We ran B3PW91 on HfMnCoGe (#216) and found that its volume per atom is 13 Å^3/atom.
When K5Li3O4 (P-43m) is calculated with HSE06, the mass density is 2.170 g/cc, the average nearest-neighbor distance ⟨dNN⟩ is 2.564 angstrom, the a-axis lattice constant is 5.986 angstrom, the mean nearest-neighbour (NN) distance of lithium for a coordination number of 4 is 2.564 angstrom and the mean nearest-neighbour (NN) distance of potassium for a coordination number of 4 is 2.610 angstrom.
We ran MACE-MPA-0 (machine-learned potential) on InAl7N5AsP2 (#6) and found that its Hill shear modulus is 49.21 GPa, its modulus of elasticity (Hill average) is 130.4 GPa, its frequency of the highest optical mode at Γ in the computed cell is 697.6 cm^-1, its mixing energy relative to InAl7N5P3 and InAl7N5As3 in the Pm structure is -2.027 meV/atom, its Poisson's ratio (Voigt–Reuss–Hill average) is 0.326 and its hardness (Vickers, empirical estimate) is 7.430 GPa.
We ran optB88-vdW on YZrSn (#129) and found that its volume per atom is 26 Å^3/atom.